First-principles data

Compound	Case	Functional	Remark	Change in electron barrier height on polarisation reversal (pointing away from the electrode minus towards it) [eV]
t-PbZr0.5Ti0.5O3(001) (space group P4mm) between Rh-terminated RhAl(001) electrodes in short circuit	16 cation planes thick, ending in (Zr,Ti)O2 below and PbO above, ordered alloy, CsCl-type RhAl strained to fit the film, abrupt single-domain model, at the bottom electrode	TASK on r2SCAN+rVV10 geometries	the same calculation in r2SCAN+rVV10 missed its lab check; the electrode is strained by up to 5.2%; a band edge is near the Fermi level in r2SCAN+rVV10, so carriers may spill into the film; includes any change in the interface's bonding	1.69
short-circuited Pt/o-Hf0.5Zr0.5O2/Pt heterostructure (polar Pca2_1 phase, all layers (111)-oriented)	6 cation planes thick, ordered alloy, fcc Pt strained to fit the film, abrupt single-domain model, polarization counted from cubic fluorite, with La in place of all the outermost cations and 1/2 O removed for each outermost cation at its top interface, at the top electrode	PBEsol on r2SCAN+rVV10 geometries	the same calculation in r2SCAN+rVV10 missed its lab check; an electrode reconstructed; includes any change in the interface's bonding	0.35